Simulation summary

A neutral Zn vacancy (V_Zn) (site 6 of 6) in Zn6S3SeTe2 (Cm) (24 atoms per supercell) was studied in DFT-r2SCAN, where its avg. 1NN radial relaxation around the defect (+ outward, − inward) equals -0.119 Å and its largest host-atom relaxation distance equals 0.280 Å.

Within BEEF-vdW, the (10-10) surface of Ru5Ni (R32) (8.0 Å film) (remark: doubtful: it includes the strain energy of another functional's geometry) is found to have a surface formation energy of 3.13 J/m^2.